First-principles data

Task: estimate the rev-vdW-DF2 result for a nanosheet of NbNI.
Answer: electron work function 3.81 eV

Q: What does PBEsol give for L10 PdPt (P4/mmm) (superlattice period 1 + 1) (remark: doubtful)?
A: The near-Fermi-level density of states (DOS, window half-width ≈ 0.4 eV) is 1.517 states/eV per atom.

Q: What does MACE-MPA-0 (machine-learned potential) give for PtPdGeSi (Pm)?
A: The VRH shear modulus G is 53.37 GPa, the modulus of elasticity (Hill average) is 143.0 GPa and the maximum zone-centre vibrational frequency of the computational cell is 332.9 1/cm.

Q: What does WC give for CuRuRhNiAl$_{4}$ (Pmm2) (superlattice period 1 + 1) (remark: doubtful: it includes the strain energy of another functional's geometry)?
A: The ΔH$_{f}$ is -0.66 eV atom⁻¹.

Q: What does LDA give for BaSrTiRuO$_{6}$ (P4mm) (superlattice period 1 + 1) (remark: doubtful)?
A: The magnetic moment is 0.00 Bohr magnetons per atom.

Q: What does r2SCAN give for WVO$_{4}$ (Pnc2)?
A: The volume is 10.8 Å³/atom.

Task: estimate the optB88-vdW result for W$_{2}$SSe$_{3}$ (P$\bar{3}$m1) (remark: doubtful: it includes the strain energy of another functional's geometry).
Answer: ΔH$_{f}$ -0.61 eV atom⁻¹

Task: estimate the HSE06@PBE result for Pb$_{2}$SiGeC$_{4}$ (P3m1) (superlattice period 2 + 2).
Answer: computed band-gap energy 1.01 eV

Q: What does GFN1-xTB (tight binding) give for SnSi (R$\bar{3}$m)?
A: The volume is 26.5 Å³/atom.

Task: estimate the HSE06 result for a nanosheet of PtSe$_{2}$ (double layer, interlayer rotation 180°, Se over a subsurface Se site).
Answer: computed band-gap energy 0.98 eV

Q: What does MACE-MPA-0 (machine-learned potential) give for YTaSiGe (Pmc2$_{1}$) (superlattice period 1 + 1)?
A: The Debye temperature from elastic constants is 369.8 K.

Q: What does r2SCAN give for HfZr$_{3}$C$_{4}$ (Cmmm)?
A: The crystallographic density D$_{x}$ is 8.034 g/cm3, the average nearest-neighbor distance is 2.340 angstrom, the unit cell dimension a is 6.637 angstrom, the b-axis lattice constant is 9.387 angstrom, the c-axis length is 3.319 angstrom and the average distance from C to its 6 nearest neighbors is 2.347 angstrom.